When BaGeMoO6 in P312 is calculated with rVV10, the volume per atom is 15.0 Å³ per atom.